{"compound": "Ba2TlNbO6", "space_group": "R-3", "method": "GGA-PBEsol", "remark": "without LO-TO splitting", "highest-frequency Γ mode without LO–TO splitting [cm^-1]": 754}
{"compound": "Zr2Ta2C3", "space_group": "C2/m", "method": "PET-OMat-S (machine-learned potential)", "wavenumber of the lowest-lying optical phonon at the Brillouin zone centre (negative if imaginary) [cm^-1]": 127.4}
{"compound": "Eu2Mn6Co8Ga3", "space_group": "R-3m", "method": "PBE+U", "a [Å]": 8.644, "c-axis lattice parameter [Å]": 12.74}
{"compound": "CrFe4Ni3", "space_group": "C2", "method": "PET-OMat-S (machine-learned potential)", "compression modulus [GPa]": 126}
{"compound": "CoRu2Cu", "space_group": "P4/mmm", "method": "r2SCAN meta-GGA", "magnetic moment [Bohr magnetons per atom]": 0.67}
{"compound": "CaPd4O8", "space_group": "R-3m", "system": "+3% biaxial strain in the (0001) plane", "method": "MACE-MPA-0 (machine-learned potential)", "atomic volume [Å^3/atom]": 14.9}
{"compound": "TaNbCN", "space_group": "C2", "method": "BLYP", "remark": "doubtful: it includes the strain energy of another functional's geometry", "energy relative to the C2/m ordering [meV/atom]": 0.501}
{"compound": "ordered In0.875Ga0.125Se0.5S0.5", "space_group": "P3m1", "system": "uniaxial strain ε = -1.5% along [0001]", "method": "r2SCAN+D3(BJ)", "hole effective mass (harmonic mean over directions) [m₀]": 0.294, "E_strained − E_unstrained [meV/atom]": 0.721, "uniaxial stress (tension positive) [GPa]": -0.530}
{"compound": "Ba2SrUO6", "space_group": "R-3", "method": "GGA-PBEsol", "remark": "without LO-TO splitting", "highest-frequency Γ mode without LO–TO splitting [cm^-1]": 713}
{"compound": "Hf2VW3", "space_group": "P4/mmm", "system": "on the lattice of Ta2VW3", "method": "rVV10", "N(E) within ~0.2 eV of E_F [states/eV per atom]": 1.250}
{"compound": "Ta2Re", "space_group": "I4/mmm", "system": "in the Ta2Cr lattice", "method": "GGA-PBEsol", "Debye temperature Θ_D from the average sound velocity [K]": 376.6}
{"compound": "TaSi5C6", "space_group": "P-4m2", "method": "GFN1-xTB (tight binding)", "stiffness matrix element C33 [GPa]": 310.2, "stiffness matrix element C44 [GPa]": 117.2, "Poisson's ratio (Voigt–Reuss–Hill average)": 0.269, "polycrystalline longitudinal sound velocity [km s⁻¹]": 8.337, "aggregate shear-wave velocity V_S [km s⁻¹]": 4.686, "Debye temperature Θ_D from the average sound velocity [K]": 683.3}